Calculated properties

- F-terminated bixbyite In2O3(111) (3.4 F nm⁻²), ligand transfer F* + SiBr4 → Br* + SiFBr3, which hands Br to a top In atom (originally bonded to 3 O and 3 F), lateral cell area of 1.78 nm²: r2SCAN+rVV10 (remark: not checked against measurements) reaction energy at infinite separation of both reactants and products -1.12 eV, ΔE_rxn (separated reactants → adsorbed products, before desorption) -1.71 eV, desorption energy of the volatile product 0.59 eV